Simulation summary

compound & method & minimum Ta-Ta bond length between adsorbate and surface [Å] & shortest adsorbate-to-substrate Ta–Al bond distance [Å] & d_Ta–C of the adsorbed species [Å] & longest carbon-hydrogen bond length in the adsorbate [Å] \\
\hline
surface-bound Ta(CH3)2 on aluminum-terminated Al3Ta(110) & rev-vdW-DF2 & 2.73 & 2.85 & 2.17 & 1.11 \\